Lu2In3P5 (P2/m) by r2SCAN+rVV10 -> calculated density 6.07 g/cc, decomposition energy ΔEd (compound minus competing phases) 150 meV/atom, cohesion energy 4.27 eV atom⁻¹
BiScSe3 (Pnma) by r2SCAN+rVV10 -> calculated density 6.15 g/cc, decomposition energy ΔEd (compound minus competing phases) 17 meV/atom, cohesion energy 4.16 eV atom⁻¹
VO2 (Pbcn) by r2SCAN+U -> calculated density 4.70 g/cc, decomposition energy ΔEd (compound minus competing phases) 10 meV/atom, DOS at EF 0.04 per eV per atom; vs measured: VO2 (P21/c): density = 4.65 g/cm³ (specific gravity)
BaGa4C5 (P2_1/m) by r2SCAN+rVV10 -> calculated density 5.02 g/cc, decomposition energy ΔEd (compound minus competing phases) 40 meV/atom, cohesion energy 5.51 eV atom⁻¹, DOS at EF 0.18 per eV per atom
FeOsO4 (P2/c) by r2SCAN -> calculated density 7.23 g/cc, decomposition energy ΔEd (compound minus competing phases) 96 meV/atom, cohesion energy 5.30 eV atom⁻¹
FeIr3 (I4/mmm) by r2SCAN -> calculated density 19.05 g/cc, decomposition energy ΔEd (compound minus competing phases) 16 meV/atom, cohesion energy 6.61 eV atom⁻¹, DOS at EF 0.62 per eV per atom; vs measured: FeIr3 (chengdeite, Pm-3m): density = 19.3 g/cm³ (X-ray density)
NdNi2SbO6 (C2/m) by r2SCAN+U+rVV10 -> calculated density 6.08 g/cc, decomposition energy ΔEd (compound minus competing phases) 87 meV/atom
BaCoP2O7 (P-1) by r2SCAN+U -> calculated density 4.26 g/cc, decomposition energy ΔEd (compound minus competing phases) -9 meV/atom